Formula	System	Functional	Remark	Gibbs energy barrier at 25 °C (largest rise from the reactants or any minimum reached first) [kJ/mol]
Si-O bond breaking by HF(aq) in SiO2 modeled as a Si(OSiH3)(OH)2-OSiH3 cluster	1 further explicit water, etchant at 1 mol/L, an alternative to the lowest path found, associative path	r2SCAN-D4/SMD//B3LYP-D4	this method missed its lab check	75.4